Calculated properties

Within HSE12, W2Co3Pt4 (space group C2/m, no. 12) is found to have a net moment of 0.69 μB per atom.
A F dopant on an O site (F_O) (site 2 of 5) in SiO2 (space group Cmc21, no. 36) (1 in 16) was studied in SevenNet-l3i5 (machine-learned potential), where its substitution energy equals 2.42 eV.
Within PBEsol, the BaGa2Ge2 (10-11) surface (space group P-3m1, no. 164) (13.4 Å film) is found to have a surface energy of 0.42 J/m².
The (100) surface of RbKSc2As2O (space group I4mm) (8.7 Å film) was studied in r2SCAN, where its surface energy equals 0.84 J/m².
the LiYCu2P2 (10-10) surface (space group P-3m1, no. 164) (10.2 Å film) was studied in optB88-vdW, where its density of states within about 0.2 eV of the Fermi level equals 0.119 states/eV per atom.
the Ba2SeTe (110) surface (space group P4/mmm, no. 123) (6.8 Å film) was studied in HISS+SOC, where its electron affinity equals 2.07 eV.
Within HSE06, Zr substituting for Ti in Ti2In5 (space group P4/mbm) (25% Zr) is found to have a density of states within about 0.4 eV of the Fermi level of 0.479 states/eV per atom.
Within BEEF-vdW, a neutral Ge antisite on the Co site (Ge_Co) in La5Co2Ge (space group Fmmm, no. 69) (32-atom cell) is found to have a density of states within about 0.4 eV of the Fermi level of 0.988 states/eV per atom.
A Pt dopant on a Cu site (Pt_Cu) in ZrRh2Cu (space group P4/mmm, no. 123) (1 in 8) was studied in r2SCAN+D3(BJ) (remark: doubtful), where its density of states within about 0.4 eV of the Fermi level equals 0.769 states/eV per atom.
the RbAg2Cl3 (010) surface (space group Immm, no. 71) (8.2 Å film) was studied in PBEsol, where its electron affinity equals 3.48 eV.
Within PBEsol, the Y2GeAs (001) surface (space group Cmcm, no. 63) (7.9 Å film) is found to have a density of states within about 0.2 eV of the Fermi level of 0.595 states/eV per atom.
Cu2MnSiS4 (space group I-42m, no. 121) was studied in HSE06, where its shear modulus (Hill average) equals 30.06 GPa, its Young's modulus (Hill average) equals 79.61 GPa, its elastic constant C11 equals 105.0 GPa, its elastic constant C12 equals 67.96 GPa, its elastic constant C13 equals 60.40 GPa and its elastic constant C33 equals 94.07 GPa.
Within SOGGA, the Ca2LaBiO6 (11-20) surface (space group R-3, no. 148) (9.0 Å film) is found to have an electron affinity of 3.75 eV.
Within SevenNet-l3i5 (machine-learned potential), the neutral Ge self-interstitial (Ge_i) in Sc2Ge2Te5 (space group R3m, no. 160) (36-atom cell, from the pure elements) (remark: doubtful: it includes the strain energy of another functional's geometry) is found to have a defect formation energy of 0.84 eV.
RuPt4Pd3 (space group I4/mmm, no. 139) was studied in PBEsol, where its elastic constant C33 equals 341.7 GPa, its elastic constant C44 equals 113.9 GPa, its Poisson's ratio (Hill average) equals 0.340, its longitudinal speed of sound in a polycrystal equals 4.766 km/s, its transverse speed of sound in a polycrystal equals 2.346 km/s and its elastic Debye temperature equals 320.9 K.
Within PBEsol, a neutral Ga vacancy (V_Ga) in MnFeGa (space group I4mm, no. 107) (27-atom cell) (remark: doubtful) is found to have a density of states within about 0.4 eV of the Fermi level of 0.894 states/eV per atom, a spin polarisation near the Fermi level of 8.73 %, a net spin moment of the cell of 0.840 μB and a largest spin moment on one atom of 0.970 μB.
Within r2SCAN, a Se dopant on a P site (Se_P) (3-fold site) in CsCdInP2 (space group C2/m, no. 12) (1 in 12) (remark: doubtful) is found to have a substitution energy of -0.73 eV.
An Au dopant on a Pd site (Au_Pd) (site 1 of 2) in MgPd2Cu (space group I4/mmm, no. 139) (1 in 16) was studied in LDA (remark: doubtful: it includes the strain energy of another functional's geometry), where its substitution energy equals 0.18 eV.
A Ga dopant on a Cd site (Ga_Cd) (site 2 of 2) in MgCd2Zn3Se6 (space group Cm, no. 8) (1 in 6) was studied in DD-r2SCANH (remark: doubtful), where its net spin moment of the cell equals 1 μB.
Within r2SCAN, Pt7Ag5 (space group P2/m) is found to have a density of states within about 0.4 eV of the Fermi level of 0.783 states/eV per atom.
Within r2SCAN, a P dopant on a Te site (P_Te) in PbTe2 (space group I4/mcm, no. 140) (1 in 16) is found to have a substitution energy of 0.95 eV.
Within r2SCAN+SOC, a neutral Ga antisite on the Rh site (Ga_Rh) in Ir2RhGa6 (space group P-3m1, no. 164) (36-atom cell, from the pure elements) (remark: doubtful) is found to have a defect formation energy of 1.44 eV.
HfHgGa2 (space group C2/m, no. 12) was studied in r2SCAN, where its volume equals 18.1 Å³ per atom.
A (110) slab of Ta2WCu (about 9 Å thick, with Pt for the outermost Cu) was studied in PBEsol, where its mean distance to the nearest neighbour equals 2.675 Å, its height between the outermost atoms equals 6.835 Å and its distance from a replaced site to the nearest atom of the rest of the film equals 2.665 Å.